crystal & space group & method & shear elastic modulus [GPa] & Young's modulus [GPa] \\
\hline
TlHfSe2 & P-3m1 & r²SCAN+rVV10 & 21 & 55 \\
layered perovskite Sr$_2$MoO$_4$ & #139 & DFT (r2SCAN) & 76 & 193 \\
TiOF & #123 & r²SCAN+D4 & 105 & 269 \\
SmAsO$_4$ & #88 & DFT (r2SCAN) & 70 & 183 \\
Ti$_2$Mo$_2$C$_3$ & #12 & DFT (r2SCAN) & 157 & 385 \\
CaP$_2$ & #98 & DFT (r2SCAN) & 5 & 14 \\
LaPt2B2C & I4/mmm & r²SCAN+rVV10 & 84 & 222 \\
CaCu$_{10}$Zn$_2$ & #69 & DFT (r2SCAN) & 43 & 114 \\
As2OSe2 & P-1 & r²SCAN+rVV10 & 14 & 33 \\
NaTlS3 & Cm & r²SCAN+rVV10 & 11 & 29 \\
MgCdZn$_2$S$_4$ & #121 & r²SCAN+rVV10 & 25 & 66 \\
Rh$_4$Zn$_3$Sb & #229 & DFT (r2SCAN) & 85 & 223 \\